DFT results

| Formula | Space group | Case | Functional | Theoretical band-gap energy [eV] |
|---|---|---|---|---|
| monoclinic TiGeSi(0 1 0) surface | P21/c | 9.8 Å thin film | GGA-PBEsol | 0.00 |